First-principles data

Task: estimate the r²SCAN result for LuAg4Sc3S8 (Pm).
Answer: cell volume per atom 20.4 A^3/atom

Task: estimate the HSE result for CaBeSi2P4 (Pc).
Answer: cell volume per atom 21.1 A^3/atom

Task: estimate the r²SCAN result for MgRhSn₂ (P2₁/c).
Answer: cell volume per atom 20.5 A^3/atom

Q: What does r²SCAN give for WMo3N6 (P63/mcm)?
A: The cell volume per atom is 10.7 A^3/atom.

Task: estimate the r²SCAN result for HfTi₂SnC₂Sb (P2/m).
Answer: cell volume per atom 16.7 A^3/atom

Task: estimate the r²SCAN result for Pt₂Si₃ (R3̄m).
Answer: cell volume per atom 16.4 A^3/atom

Q: What does r²SCAN give for Li₂Y₁₄SnSi₁₅ (Pmm2)?
A: The cell volume per atom is 21.7 A^3/atom.

Task: estimate the r²SCAN+U result for Sr₄Co₃TeO₁₂ (R3̄).
Answer: cell volume per atom 11.8 A^3/atom

Task: estimate the r²SCAN result for Sr₆YPd₁₇ (R3m).
Answer: cell volume per atom 19.6 A^3/atom

Task: estimate the r²SCAN result for Y2MgPtW2O12 (P21).
Answer: cell volume per atom 11.7 A^3/atom

Q: What does r²SCAN give for Ba₄Ag₂SiSe (P4/mmm)?
A: The cell volume per atom is 32.7 A^3/atom.

Task: estimate the r²SCAN result for IrB (Pnma).
Answer: cell volume per atom 11.0 A^3/atom